DFT results

* rhombohedral AlVSc$_{2}$O$_{6}$ (space group R3): DFT (PBEsol) average DOS within approximately ±0.2 eV of the Fermi level 0.578 states/eV per atom, spin polarization near the Fermi level 100 %, maximum spin magnetic moment on a single atom 1.714 Bohr magnetons